First-principles data

crystal, system, functional, remark, result
hcp-Ru STGB (10-11)[1-210] with Mo solute, "most energetically favourable site, 1 impurity atom per 0.66 nm²", r²SCAN, -, solute-to-nearest-Ru distance for the Mo solute 2.62 Å; Q_Bader(Mo solute) 0.85 e; V_Voronoi of the Mo solute 14.3 Å³
Mo→Ru substitution (Mo in place of Ru) at the Σ3 (112)[1-10] symmetric tilt GB in CsCl-structure RuAl, "most energetically favourable site, 1 impurity atom per 0.87 nm²", r²SCAN, the host has moments that may be an artifact, solute-to-nearest-Ru distance for the Mo solute 2.35 Å; solute-to-nearest-Al distance for the Mo solute 2.61 Å; Q_Bader(Mo solute) -0.06 e; V_Voronoi of the Mo solute 14.4 Å³